First-principles data

At the transition-state theory on r2SCAN+rVV10 level, (cyclopentadienyl)tris(dimethylamido)hafnium adsorbed on a full inhibitor layer of bis(dimethylamino)dimethylsilane (bound by SiMe2(NMe2)2 + H* → SiC4H12N* + C2H7N; 2.1 per nm²) on a-SiO2 (4.1 OH/nm²) (slab cell with a surface area of 1.45 nm²) (remark: not checked against measurements; one patch of a glass that a learned potential made; the slab has a lower form; with estimated vibrations) shows a k_B T² d ln k_des/dT for molecular desorption at 250 °C of 0.68 eV, a log10 of the pre-exponential factor for molecular desorption in s⁻¹ at 250 °C of 19.1, a common logarithm of k_des in s⁻¹ for the molecularly adsorbed species leaving intact at 150 °C of 11.0 and a common logarithm of k_des in s⁻¹ for the molecularly adsorbed species leaving intact at 250 °C of 12.6.